Q: What does RPBE//rev-vdW-DF2 give for nitrogen adatom on the (0001) surface of cobalt (remark: the same calculation in rev-vdW-DF2 missed its lab check)?
A: The formation energy relative to NH₃(g) and H₂(g) is 0.83 eV.

Task: estimate the r²SCAN result for interstitial molecular N₂ in low-density amorphous InGaZnO₄ (ρ = 5.53 g/cm³) (adjacent to a void, where the charge 0 state is an N₂ molecule with no metal bound to either N, Fermi energy at the conduction band edge, relative to gaseous N₂) (remark: a learned potential made the glass; not checked against measurements; without dispersion; one site in one model; includes a lasting rearrangement of the glass).
Answer: energy of formation for charge state 0 0.30 eV

Q: What does rev-vdW-DF2 give for CH₃CH₂CH₂CH₂ on Al/Sc-terminated Al₃Sc(111) (remark: this method missed its lab check)?
A: The formation energy relative to CH₄(g) and H₂(g) is 2.02 eV.

Task: estimate the rev-vdW-DF2 result for Ru(dmbd)(CO)2 adsorbed on Ru(0001) (dmbd: 2,3-dimethylbutadiene) (remark: this method missed its lab check).
Answer: formation energy taking Ru(s), CH₄(g), H₂O(g) and H₂(g) as the reference states 6.28 eV

Q: What does rev-vdW-DF2 give for atomic silicon adsorbed on rhodium (111) with SiCl preadsorbed at 7.0 per nm² (simulation cell of 1.01 nm² in the surface plane) (remark: this method missed its lab check on clean surfaces)?
A: The formation energy relative to SiH₄(g) and H₂(g) is -1.32 eV and the change in adsorbate binding energy from the clean surface (positive = weakened, negative = strengthened) is 0.17 eV.

Q: What does r2SCAN+rVV10//rev-vdW-DF2 give for CHCHCHCHCH(ads) on Ir(111) (remark: the same calculation in rev-vdW-DF2 missed its lab check)?
A: The formation energy relative to CH₄(g) and H₂(g) is 4.14 eV.

Task: estimate the HSE result for V_O near the SiO₂/Si₀.₇₅Ge₀.₂₅(001) interface, Si₀.₇₅Ge₀.₂₅ strained to Si (SiO₂ (amorphous), 4.5 Å in from interface 2, site with silicon coordination 2, μ_e at the Si₀.₇₅Ge₀.₂₅ valence band top, energy referred to O₂ molecules) (remark: one site in one model; not checked against measurements).
Answer: formation energy for a defect charge of +1 7.89 eV and formation energy for a defect charge of 0 5.76 eV

Task: estimate the r2SCAN+rVV10//rev-vdW-DF2 result for BHOC(CH₃)(CHC(CH₃)(O))/Mo(111) (remark: the same calculation in rev-vdW-DF2 missed its lab check).
Answer: ΔE_form (ref. BH₃(g), H₂O(g), CH₄(g), H₂(g)) 0.95 eV